Within HSE06-D3(BJ)//r²SCAN+rVV10, the reaction Cl* + H* → HCl(g) (recombinative desorption) at neighbouring atoms of two dimers in one row (Ge-Cl and Ge-H) on otherwise H-covered Ge (001)-2×1 surface with +1.5% in-plane lattice strain (surface supercell of 2.64 nm²) (remark: r2SCAN+rVV10 missed its lab check on barriers; no saddle was found) is found to have an activation barrier of 2.35 eV.
A C atom (in a molecule with no bond to the surface; bonded to 3 H and O) of intact adsorbed MeOH on Si(100)(2×1) with 0.5 ML OH and 0.5 ML H paired on each dimer, with OH confined to one side of the row (adsorbed at a surface density of 0.85 × 10¹⁴ per cm²) was studied in PBEsol ΔSCF on r²SCAN+rVV10 geometries (remark: not checked against measurements), where its C 1s core-level shift (CLS) with respect to carbon bonded to 3 H and one O in the free methanol molecule equals -1.70 eV.
a Si dangling bond (backed by two N and one O) near the interface of Si2N2O on Si(001) (3.4 Å into the amorphous Si2N2O from interface 2, total charge +1, reaction: Si-H + H on an anion → bare Si + H2) was studied in DFT-HSE06 (remark: one path at one site in one model; the bonds that change differ from those named; the reactants have a lower arrangement; not checked against measurements), where its energy of the initial state with respect to a lone neutral dangling bond, a free H2 molecule and a hole at the Si VBM equals -0.74 eV.
A Ga atom (neighbours O at 1.86, 1.87 and 1.87 Å; H at 1.53 Å; nearest metal Ga at 2.95 Å; 1.53 Å from the defect) at an O vacancy holding one H (charge 0; as H on metal; the missing O was bonded to 3 Ga; nearest metals Ga at 1.8 Å, Ga at 2.0 Å, Ga at 2.1 Å, Ga at 3.2 Å and Ga at 3.4 Å) in amorphous Ga2O3 was studied in LAK on r²SCAN geometries (remark: a learned potential made the glass; this form is never the stable one in HSE06), where its atomic s spin population ρ_s in the PAW sphere equals 0.012 electrons, its on-site p spin magnetisation within the PAW radius equals 0.015 electrons and its d-orbital spin population in the atom's PAW sphere equals 0.004 electrons.
Within PBE0-D3(BJ)//ωB97X-D3(BJ), the reaction Mo(NH2)(g) + e⁻ → Mo⁻(g) + NH2(g) (remark: not checked against measurements; a structure keeps a stray imaginary mode) is found to have a 0 K thermochemical threshold energy of 2.29 eV.
Al(CH3)2 adsorbed on Mo(321) was studied in optB88-vdW//rev-vdW-DF2 (remark: the same calculation in rev-vdW-DF2 missed its lab check), where its ΔE_f (vs. Al(s), CH4(g), H2(g)) equals -0.91 eV.
Within DFT-r2SCAN, a free-standing 1.23 nm diameter [2-1-10] nanowire of Os [P63/mmc] (23 atoms per repeat) is found to have a proportion of bulk bonds up to 3.21 Å long missing from the unrelaxed as-cut structure of 20 % and a fraction of undercoordinated atoms in the ideal bulk-cut structure of 61 %.
The reaction C6H6N* + H* → aniline at a full inhibitor layer of aniline (bound by aniline + OH* → C6H6N* + H2O; 4.2 per nm²) on amorphous HfO2 with 6.7 OH per nm² (1.19 nm² cell) was studied in transition-state theory on ωB97M-V//r²SCAN+rVV10 (remark: r2SCAN+rVV10 missed its lab check on layers' densities and losses; one patch of a glass that a learned potential made; other bonds change too; with estimated vibrations), where its Arrhenius activation energy for product desorption into the gas phase at 250 °C equals 1.48 eV and its log10 of the rate coefficient for desorption of the gaseous product in s⁻¹ at 250 °C equals 3.7.